RPA@r2SCAN run on V4NiPd (P2/m) finished: ΔE_mix vs. Fmmm V2Pd and Fmmm V2Ni = 1.958 meV per atom